First-principles data

2-atom Cu nanocluster on the CH3-capped Si(111) surface, one CH3 per top Si atom, most stable cluster geometry obtained, surface reaction not included by PBEsol (remark: the same calculation in r2SCAN+rVV10 missed its lab check; may include a change of the surface itself) => energy per atom relative to the bulk metal 2.50 eV, E_bind per atom, free-atom reference (positive = stable) 1.57 eV
α-cristobalite SiO2(101) surface with 4.9 single silanol groups per nm², N atom (in C10H26HfN3; bonded to H, C and Hf; accepting an H bond from O) of the adsorbed product of the step O-Hf(NEt2)3* → O-Hf(NHEt)(NEt2)2* + CH2=CH2 (earlier: Hf(NEt2)4 binds at O-H and loses NEt2 as HNEt2), 0.61 nm⁻² coverage by r2SCAN on r2SCAN+rVV10 geometries (remark: the product may have lower forms) => Bader charge on N in the ground state -1.33 e, Bader atomic charge q(N) in the core-hole final state, hole charge counted -1.23 e, screening electrons gained by the adsorbate with the core hole (Bader count, which overstates charge transfer) 0.15
electron-induced dipolar dissociation of gaseous TaF3(OH) into TaF3⁺ and OH⁻ by r2SCAN-D4//ωB97X-D3(BJ) (remark: not checked against measurements) => minimum energy thermochemically required for the reaction at 0 K 11.29 eV
amorphous WO3 with 4.1 OH per nm² (a model of tungsten's native oxide), MoOF4 adsorbed, 1.46 nm² cell by transition-state theory on HSE06-D3(BJ)//r2SCAN+rVV10 (remark: not checked against measurements; one patch of a glass that a learned potential made) => Arrhenius Ea for molecular desorption at 250 °C 0.87 eV, log10 of the molecular desorption rate constant in s⁻¹ at 150 °C 6.7, log10 of the molecular desorption rate constant in s⁻¹ at 250 °C 8.7, log10 of the molecular desorption rate constant in s⁻¹ at 350 °C 10.0, log10 of the molecular desorption rate constant in s⁻¹ at 450 °C 10.9
(2×1) phase of H-covered Si(001), reaction BCl3(g) + H* → BCl2* + HCl(g) (exchange with a surface group; the two bonds swap partners) at a surface Ge atom next to Ge, A = 2.36 nm² per surface cell by transition-state theory on ωB97M-V//r2SCAN+rVV10 with a CCSD(T) cluster correction (remark: not checked against measurements) => log10 of the reaction rate per free site in s⁻¹ from the gas at 1 Torr and 400 °C -7.8, log10 of the reaction rate per free site in s⁻¹ from the gas at 1 Torr and 600 °C -5.4, log10 of the reaction rate per free site in s⁻¹ from the gas at 1 Torr and 800 °C -3.8, log10 of the reaction rate per free site in s⁻¹ from the gas at 1 Torr and 1000 °C -2.7, base-10 logarithm of the rate constant (s⁻¹) at 400 °C, with the adsorbed state as the initial state 0.6, base-10 logarithm of the rate constant (s⁻¹) at 600 °C, with the adsorbed state as the initial state 3.3
fluorinated β-Ga2O3(010), θ(F) = 11.6 nm⁻², reaction Ga* + 3 F* + 2 C2H6(g) → Ga vacancy + GaF(C2H5)2(g) + 2 HF(g) at a top Ga atom (originally bonded to 3 F and 2 O), surface area of 1.37 nm² per cell by rev-vdW-DF2//r2SCAN+rVV10 (remark: r2SCAN+rVV10 missed its lab check on which materials etch; the surface is metastable, as it has a lower form) => overall energy of reaction per atom etched 5.57 eV
a regular Si-Ge bond near the interface of SiO2 on Ge(001), 0.2 Å into the amorphous SiO2 from interface 2, total charge 0, reaction: Si-Ge + H2 → Si-H + H-Ge by r2SCAN (remark: one path at one site in one model; not checked against measurements) => apparent reaction barrier measured from the isolated neutral site and gaseous H2 2.14 eV, energy of the reaction-path end point relative to the neutral site and H2 at infinite separation 0.88 eV
isolated neutral Cr–Zr atom pair, spin-polarized (unrestricted), lowest state found by scalar-relativistic r2SCAN => expectation value of S² at a separation of 1.2 Å 0.00, expectation value of S² at a separation of 1.3 Å 0.00, expectation value of S² at a separation of 1.4 Å 0.00, expectation value of S² at a separation of 1.5 Å 2.01, expectation value of S² at a separation of 1.6 Å 2.03, expectation value of S² at a separation of 1.8 Å 2.48
bare Ru(0001) vs. a-SiO2 (4.1 OH/nm²), initial uptake of (2,4-dimethylpentadienyl)(ethylcyclopentadienyl)ruthenium after the inhibitor (dimethylamino)trimethylsilane (100 Pa; a layer with a one-molecule gap in each cell wherever it stays), p_precursor = 10 Pa by transition-state theory on rev-vdW-DF2//r2SCAN+rVV10 (no better than guessing on published processes) (remark: this method missed its lab check on sticking probabilities; first steps on ideal surfaces, not a film's selectivity; one patch of a glass that a learned potential made; the slab has a lower form; this approach missed its lab check on selectivity; uptake on Ru(0001) may be too high; uptake on SiO2 is rough) => log10 of the uptake rate ratio of Ru(0001) to SiO2 at 150 °C 20.7, log10 of the uptake rate ratio of Ru(0001) to SiO2 at 250 °C 17.8
Hf0.5Zr0.5O2:Y (Pca2₁, 12.5% cation-site substitution, 3.12% of O sites vacant for charge balance), (111) film, +2% epitaxial strain, one Hf14Zr14Y4O62 SQS supercell by r2SCAN+rVV10 (remark: the polar phase is strongly distorted) => density 7.642 g/cm³, effective frequency of the polar phonons 246 cm-1
the reaction MoO(NH)(OH)Cl2* → MoO(NH)(OH)Cl* + Cl* on Mo/N-terminated β-Mo2N(001) by rev-vdW-DF2 => d(Mo–Cl) at the transition state for the bond being cleaved 3.15 Å, magnitude of the imaginary vibrational wavenumber at the saddle point, slab kept rigid 64 cm-1, transition-state net Bader charge of the adsorbate -1.68 e, ZPE difference between transition state and initial state -0.01 eV
WHF2⁺ + H dissociation pathway of isolated WH2F2⁺ by ωB97M-V//ωB97X-D3(BJ) (remark: not checked against measurements) => dissociation energy at 0 K 2.90 eV
CH2N(ads) → CH2(ads) + N(ads) on the Mo(110) surface by rev-vdW-DF2 => d(C–N) at the transition state for the bond being cleaved 2.00 Å, magnitude of the imaginary vibrational wavenumber at the saddle point, slab kept rigid 518 cm-1, transition-state net Bader charge of the adsorbate -1.44 e, ZPE difference between transition state and initial state -0.12 eV
silicon oxidation by aqueous H2O2 in the cluster approximation (Si-Si bond of SiH2(OH)-SiH2F), stepwise oxidation mechanism, 3 additional explicit waters, etchant concentration 1 mol/L by r2SCAN-D4/SMD//B3LYP-D4 (remark: this method missed its lab check; in ωB97M-V/SMD it lies below a neighboring minimum, so is no barrier from that side) => Gibbs free energy of the first transition state (Si-O bond formation and H transfer) relative to the separated reactants at 25 °C 17.6 kJ/mol
wurtzite GaN with Sr on 4.17% of the cation sites and Ti on 4.17% of the cation sites, stress-free, one quasi-random Ga44Sr2Ti2N48 cell by r2SCAN+rVV10 => effective coordination number of nitrogen 3.9, average bond distance of N to its bonded neighbors 1.950 Å
rhombohedral ZnInGaO4 (space group R3m), tungsten incorporated on the zinc sublattice (W_Zn), chemical potentials referenced to the elemental phases by rev-vdW-DF2 with HSE06 band edges (remark: an unsure finite-size correction; not checked against measurements) => energy of defect formation with the Fermi level at the gap centre -2.96 eV, energetically most favorable charge state, Fermi level halfway between VBM and CBM 4 e
gas-phase reaction Zr(NMe2)3(OiPr) → Zr(NMe2)2(OiPr) + NMe2 by a collision-limit estimate on CCSD(T)//PBE0-D3(BJ) (remark: not checked against measurements) => log10 of the upper limit to the high-pressure-limit rate constant (s⁻¹) at 200 °C -20.9, log10 of the upper limit to the high-pressure-limit rate constant (s⁻¹) at 300 °C -13.8, log10 of the upper limit to the high-pressure-limit rate constant (s⁻¹) at 400 °C -8.8
H2O/InAs(110) adsorption system with a bare substrate, molecularly adsorbed at 0.64 per nm² by HSE06-D3//r2SCAN+rVV10 (remark: the same calculation in r2SCAN+rVV10 missed its lab check) => ΔE_ads (negative means binding) -0.82 eV
cubic AlAs, silver in an interstitial position (Ag_i) by HSE06 (remark: a lower state may be missing; a less sure level; may be too deep; less sure for a partly filled d or f shell; this method missed its lab check) => (+/0) charge transition level above the VBM 1.97 eV, (+/0) charge transition level below the CBM 0.12 eV
the gas-phase ion-pair formation e⁻ + RhF(NH2) → RhF⁺ + NH2⁻ + e⁻ by PBE0-D3(BJ)//ωB97X-D3(BJ) (remark: not checked against measurements; a ground state's spin is unsure) => minimum energy thermochemically required for the reaction at 0 K 11.39 eV
a-La2O3/a-HfO2 stack, O atom (bonded to 3 Hf at 1.96 to 2.11 Å; 5.3 Å into the amorphous HfO2 from the interface) in a stack by HSE06 (remark: one small model of the interface) => IAO partial charge on O in the ground state -0.73 e
solid Ga(C10H18NO2)2Cl (C10H18NO2 has SMILES CCOCCCN=C(C)C=C(C)[O-]), molecular crystal, space group P21/c, Z = 4 in the primitive cell by rev-vdW-DF2 => density 1.376 g/cm³, unit cell dimension along the unique axis 13.965 Å
amorphous In-Ga oxide (In:Ga = 1:2), In atom (bonded to 6 O; 3.80 Å from the defect) at an O vacancy (charge +2; the missing O was bonded to 1 In and 2 Ga; nearest metals Ga at 1.7 Å, Ga at 1.9 Å, In at 2.2 Å, In at 3.2 Å and Ga at 3.5 Å) by r2SCAN (remark: such values missed their lab check, which had only other elements; a learned potential made the glass; the sign means little, as η is near 1) => C_Q(¹¹⁵In) -172 MHz, EFG asymmetry parameter η 0.99
tetragonal Pd5ZnP (space group P4/mmm), J ⟂ [100] within the (001) surface plane, single crystal, Fuchs-Sondheimer-type diffuse surfaces with p = 0 by r2SCAN + a Boltzmann size-effect model (remark: not checked against measurements; its bulk resistivity comes from a calculation that missed its lab check) => ρ(295 K) of a square wire, w = h = 5 nm 42.1 μΩ-cm, ρ(295 K) of a square wire, w = h = 10 nm 27.3 μΩ-cm, ρ(295 K) of a square wire, w = h = 20 nm 19.8 μΩ-cm